First-principles data

formula & space group & system & method & remark & result \\
\hline
(100) TiZnBaSe4 surface & P4/nbm & 12.2 Å film & HSEsol+SOC & - & calculated lowest direct band-gap energy E_dir 2.742 eV \\
(100) Zn2CdMg2Te5 surface & I-4m2 & 8.9 Å film & HSE03 & - & E_vac − E_CBM 3.34 eV \\
(010) GaInS2 surface & P21/m & 5.5 Å film & vdW-DF3-opt1 & doubtful: it includes the strain energy of another functional's geometry & specific surface energy 0.38 J m⁻² \\
PdCsTe & C2/m & - & r2SCAN meta-GGA & - & D(E) averaged from about 0.4 eV below to about 0.4 eV above EF 0.391 states/eV per atom \\
Si2Se & Cmcm & two-dimensional (2D) nanosheet, 1 layer & r2SCAN+rVV10 & - & cleaving energy 0.29 J m⁻² \\
AlInAg6 & P4/mmm & neutral vacancy on the aluminum sublattice, 32-atom cell & r2SCAN+rVV10+SOC & - & D(E) averaged from about 0.4 eV below to about 0.4 eV above EF 0.298 states/eV per atom \\
HgCd2Se3 & Cm & neutral copper interstitial, 30-atom cell & DFT-LDA & - & calculated energy of the lowest unoccupied state relative to the highest occupied state 0.000 eV \\
AlGaS3 & Pnma & - & HSE06 hybrid DFT & - & length of lattice vector a 9.888 Å; cell parameter along the b axis 3.571 Å; length of lattice vector c 11.88 Å; ρ_calc 3.054 g/cm³; mean distance to the closest neighbouring atom 2.298 Å; shortest nearest-neighbor distance 2.277 Å \\
PbZrO3 (lead(II) zirconate) & P21/c & - & MACE-MPA-0 (machine-learned potential) & - & E_form -2.59 eV atom⁻¹ \\
(001) AgCo4Se8 surface & F-43m & 5.0 Å film & HSE06 hybrid DFT & - & work function Φ 5.30 eV \\
(001) AlZnMg3 surface & C2/m & 8.3 Å film & GGA-PBEsol & - & specific surface energy 0.89 J m⁻² \\
(010) GaAgCa2N surface & P21/m & 7.2 Å film & MACE-MPA-0 (machine-learned potential) & - & specific surface energy 0.79 J m⁻² \\